DFT results

According to LAK on r2SCAN geometries, a Ga atom (bonded to 4 O at 1.81 to 1.93 Å) in amorphous InGaZnO4 of low density (5.53 g/cm³) (defect-free, quenched sample 3) (remark: such values missed their lab check; a learned potential made the glass) has a ⁷¹Ga NMR quadrupolar coupling parameter C_Q of -24.3 MHz.